Calculated properties

| Compound | Case | Functional | Computed energy gap [eV] |
|---|---|---|---|
| ordered Cs0.5Rb0.5AuSe | film with its surfaces parallel to the (010) planes, about 11 Å thick (on the ordered crystal's own axes), with Ag for the outermost Rb | HSE06@PBE | 1.91 |